Simulation summary

amorphous InGaZnO4 cooled from the melt at 3 K/ps, Zn atom (bonded to 3 O and 1 H; to 4 O without the defect; 1.93 Å from the defect) at an O vacancy holding one H (charge +1; as H on metal; the missing O was bonded to 1 Ga and 3 Zn; nearest metals Ga at 1.8 Å, Zn at 1.9 Å, Zn at 2.9 Å, Zn at 3.1 Å and Ga at 3.3 Å) by DFT-r2SCAN (remark: not checked against measurements; a learned potential made the glass; includes a lasting rearrangement of the glass; without the cell's charged background, about 0.2 eV higher per unit of positive charge; with the core hole its sign may differ) -> Zn 1s binding energy shift in the initial-state approximation, relative to the Zn mean in the pristine film 0.82 eV, Zn 1s binding energy shift in the initial-state approximation, relative to the same atom without the defect 0.51 eV
methylated amorphous SiO2 with 2.8 × 10¹⁴ Si-CH3/cm² and 1.4 × 10¹⁴ OH/cm² (SiOCH model), reaction C4H11O3Si* + H* → C4H10 + H2O3Si* at a full inhibitor layer of butyltrihydroxysilane (bound by Si(nBu)(OH)3 → SiC4H11O3* + H*; 2.8 per nm²), 1.45 nm² cell by transition-state theory on ωB97M-V//r2SCAN+rVV10 (remark: r2SCAN+rVV10 missed its lab check on layers' densities and losses; one patch of a glass that a learned potential made; the slab may have a lower form) -> forward activation energy from the Arrhenius equation at 250 °C 2.54 eV, log10(k_f/s⁻¹) at 250 °C -11.6, base-10 logarithm of the reverse rate coefficient in s⁻¹ at 250 °C -21.1, log10(k_des/s⁻¹) of the gaseous product at 250 °C 12.8
zinc-blende aluminum arsenide, interstitial hydrogen atom adjacent to an oxygen substitutional on arsenic, charge 0, Cs symmetry, local vibrational mode: the 9th highest of 10 found about its light atoms, in a phonon gap by DFT-r2SCAN (remark: further local modes may be missing) -> fractional contribution of a nearby arsenic atom to the kinetic energy of the mode (3rd highest of 3 such contributions) 0.03
Br in place of one Mo atom in the top plane of the stepped Mo(321) surface, Br relaxes off the site by rev-vdW-DF2 (remark: this method missed its lab check on pure metals) -> substitutional formation energy E_f (μ_Br from gaseous HBr minus 1/2 H2, μ_Mo from bulk solid Mo) -2.26 eV, segregation energy E_seg with respect to the same type of site at a depth of 4.0 Å (negative if this site is favoured) -5.73 eV